formula	space group	method	remark	formation enthalpy [eV/atom]
Hg4SSe2Te	P-4m2	DFT (r2SCAN)	-	-0.20
CuPPt5	#123	DFT (r2SCAN)	-	-0.28
Ta2MnRu	P4/mmm	DFT-LDA	doubtful: it includes the strain energy of another functional's geometry	-0.27
AgPtSr2	#160	optB86b-vdW	doubtful: it includes the strain energy of another functional's geometry	-0.43
HgPbTe2	#115	hybrid DFT (HSE06)	-	-0.22
KLaO6Ta2	#225	DFT (r2SCAN)	-	-3.05
C2K2MgO6	#166	MACE-MPA-0 (machine-learned potential)	-	-2.07
AsGa5Se4	#71	MACE-MPA-0 (machine-learned potential)	-	-0.35